Simulation summary

## YSi on Si(001), with segregated Au
r2SCAN with HSE06 band edges results
remark: this method failed its lab check
electron Schottky barrier: 0.42 eV
hole Schottky barrier: 0.70 eV